Compound	Symmetry	Case	Functional	Remark	Result
Sr8PtSi2O14	C2	Sr on Pt's site	HSE06	further charges may be stable	charge-state transition level (0/-) referenced to the VBM 0.85 eV; charge-state transition level (0/-) under the CBM 3.18 eV; charge-state transition level (-/2-) referenced to the VBM 1.25 eV; charge-state transition level (-/2-) under the CBM 2.78 eV
Sn7GeO16	Immm	interstitial Ge	r2SCAN with HSE06 band edges	further charges may be stable	charge-state transition level (4+/2+) referenced to the VBM 2.53 eV; charge-state transition level (4+/2+) under the CBM 0.30 eV; charge-state transition level (2+/+) referenced to the VBM 2.75 eV; charge-state transition level (2+/+) under the CBM 0.09 eV; charge-state transition level (+/0) referenced to the VBM 2.81 eV; charge-state transition level (+/0) under the CBM 0.02 eV
rutile SnO₂	No. 136	Ti substitutional on Sn	r2SCAN with HSE06 band edges	-	charge-state transition level (+/0) referenced to the VBM 0.35 eV; charge-state transition level (+/0) under the CBM 2.49 eV
La2MoO6	I41/acd	interstitial La	r2SCAN with HSE06 band edges	-	charge-state transition level (3+/2+) referenced to the VBM 2.53 eV; charge-state transition level (3+/2+) under the CBM 1.48 eV; charge-state transition level (2+/+) referenced to the VBM 2.77 eV; charge-state transition level (2+/+) under the CBM 1.23 eV; charge-state transition level (+/0) referenced to the VBM 3.05 eV; charge-state transition level (+/0) under the CBM 0.95 eV
orthorhombic SiSe2	Ibam	Cr on Si's site	r2SCAN+rVV10 with HSE06 band edges	further charges may be stable	charge-state transition level (+/0) referenced to the VBM 0.31 eV; charge-state transition level (+/0) under the CBM 2.31 eV; charge-state transition level (0/-) referenced to the VBM 1.19 eV; charge-state transition level (0/-) under the CBM 1.43 eV
RbSbS2	P-1	interstitial H	HSE06	-	charge-state transition level (+/-) referenced to the VBM 1.69 eV; charge-state transition level (+/-) under the CBM 1.00 eV
Sr₂GaNbO₆	No. 87	Nb on the Ga site	HSE06	-	charge-state transition level (2+/+) referenced to the VBM 3.81 eV; charge-state transition level (2+/+) under the CBM 1.14 eV; charge-state transition level (+/0) referenced to the VBM 4.09 eV; charge-state transition level (+/0) under the CBM 0.87 eV; charge-state transition level (0/-) referenced to the VBM 4.26 eV; charge-state transition level (0/-) under the CBM 0.70 eV
defect chalcopyrite ZnGa2Se4	I-4	N on Se's site	HSE06	further charges may be stable	charge-state transition level (0/-) referenced to the VBM 0.78 eV; charge-state transition level (0/-) under the CBM 1.74 eV